DFT results

1. amorphous SiO2 with 4.1 OH per nm², Si atom (in C6H16NSi; bonded to N and 2 C, and to O of the surface) of the adsorbed product of the step O-H* + SiMe3(NEt2) → O-SiMe2(NEt2)* + CH4, coverage 0.69 per nm²: PBEsol ΔSCF on r2SCAN+rVV10 geometries (remark: its lab check passed, but had no case like this; one small patch, and a learned potential made the glass; the surface is metastable, as it has a lower form; the product may have lower forms) E_B(Si 2p3/2) (adsorbate-free surface E_vac = 0, calibrated to one experimental line) 106.86 eV, Si 2p3/2 relative binding energy (substrate line set to zero) -1.73 eV